Calculated properties

[r²SCAN+rVV10] Na2CdS2 (Ibam), (010) surface plane: surface energy per unit area = 0.42 J m-2
[RPBE] CoNi3Ge4 (P2_1/m), (001) surface plane, NM calculation: surface energy per unit area = 1.16 J m-2
[r²SCAN] Ta5Nb2 (I4/mmm), (001) surface plane: surface energy per unit area = 2.42 J m-2
[r²SCAN] BiMg2O2(PO4) (Cmcm), (221) surface: surface energy per unit area = 0.87 J m-2
[r²SCAN+rVV10] Ge8Te7Se (R3m), (0001) surface (remark: may be polar): surface energy per unit area = 0.41 J m-2
[r²SCAN+rVV10] CaLa2Se4 (I-42d), (211) surface: surface energy per unit area = 0.80 J m-2
[r²SCAN+rVV10] BaIn2P2 (P2_1/m), (10-1) surface plane: surface energy per unit area = 0.72 J m-2
[r²SCAN] HoGa (Pm-3m), (111) surface plane: surface energy per unit area = 1.22 J m-2
[r²SCAN] Zn2AlO2N (Pca2_1), (100) surface plane: surface energy per unit area = 1.51 J m-2
[r²SCAN] PrCu2Ge2 (I4/mmm), (104) surface: surface energy per unit area = 1.17 J m-2
[r²SCAN] OsAl (Pm-3m), (100) surface plane: surface energy per unit area = 2.92 J m-2
[r²SCAN] Rh3B (Pnma), (110) surface plane: surface energy per unit area = 2.27 J m-2
[r²SCAN] BeGeN2 (C222), (011) surface plane: surface energy per unit area = 2.31 J m-2
[r²SCAN] Ta4AlGe (I422), (111) surface plane: surface energy per unit area = 2.44 J m-2
[r²SCAN] Ba3GaO (Pm-3m), (211) surface plane: surface energy per unit area = 0.45 J m-2
[r²SCAN] Ca3Au3In (Cmcm), (001) surface plane: surface energy per unit area = 0.74 J m-2
[r²SCAN+rVV10] Na3Y(CO3)3 (Ama2), (010) surface plane: surface energy per unit area = 0.76 J m-2
[r²SCAN+U] Ni7SnTa16O48 (P-1), (110) surface: surface energy per unit area = 1.27 J m-2
[r²SCAN] MoFe2B4 (Immm), (015) surface: surface energy per unit area = 2.26 J m-2
[r²SCAN] AgMg2InS4 (Pmn2_1), (110) surface plane: surface energy per unit area = 0.47 J m-2
[r²SCAN+rVV10] ZnGaSnBi3 (Imm2), (013) surface: surface energy per unit area = 0.53 J m-2
[r²SCAN] Er4Pd3Cu (Pmm2), (111) surface: surface energy per unit area = 1.19 J m-2
[r²SCAN] Zn2TaN3 (Cmc21), (100) surface: surface energy per unit area = 1.12 J m-2
[r²SCAN] Zr2Cu2Al (Cmmm), (041) surface plane: surface energy per unit area = 1.73 J m-2